Within r2SCAN, Pd₂Si₂Sr (I4/mmm, tetragonal) is found to have a volume per atom of 19 Å^3/atom.
Within r2SCAN, RbSe₄Tb (P4/nbm, tetragonal) (remark: 4f moments left out) is found to have a net magnetization of 0.0 μB per atom.
Within HSE06, Ca48MnGe7O64 (Fm-3m) is found to have a calculated electronic band gap of 4.2 eV.
Within r2SCAN+D4, 1T-Se₂Ta is found to have a net magnetization of 0.0 μB per atom.